With rev-vdW-DF2, we obtain for the reaction HF* → F* + H* on Mo(110) precovered with 10.7 F per nm² (1.12 nm² cell) (remark: not checked against measurements; an adsorbed state may be short-lived; the layer rearranges into a higher form than its reference, and a lower one may exist; the layer has a lower arrangement that the search missed) a reaction energy E_rxn, non-interacting separate adsorbates of -1.17 eV.